rutile hafnium oxide; r2SCAN (remark: doubtful: it includes the strain energy of another functional's geometry); energy relative to the P21/c structure: 41.57 meV/atom